Computed values

Re atom dissolved interstitially in amorphous Ru72B28, initially placed in the largest voids and relaxed, averaged over sites by DFT-r2SCAN (remark: a learned potential made the glass) -> Bader effective charge of Re at its stable site, positive for electron loss 0.41 e, atoms-in-molecules (AIM) volume of Re at its stable site 14.0 Å3, magnetic moment of Re at its equilibrium site 0 μ_B, shortest Re–X distance (X = any atom), relaxed geometry 2.21 Å
Re atom dissolved interstitially in amorphous Ta50C25N25, initially placed in the largest voids and relaxed, averaged over sites by DFT-r2SCAN (remark: a learned potential made the glass) -> Re Bader charge in the transition state for the lowest-barrier migration hop -0.05 e, Bader volume of Re at the transition state of the easiest hop 18.2 Å3, Re magmom at the transition state of the easiest hop 0 μ_B, closest-atom distance from Re at the transition state of the lowest-barrier diffusion hop 2.00 Å
Mo (molybdenum) (No. 229), cleavage along a (100) plane doped with Re at Mo sites, 2.52 Re atoms/nm² (1 per 4 primitive in-plane cells), charge-neutral supercell, cleavage plane between atomic layers 1.58 Å apart, Re in the crystal prior to cleavage by DFT-r2SCAN (remark: r2SCAN probably overstates the clean faces' magnetism) -> net Bader charge of rhenium -0.81 e, d_min(Re-Mo) 2.727 Å, out-of-plane expansion at the sheet -0.01 Å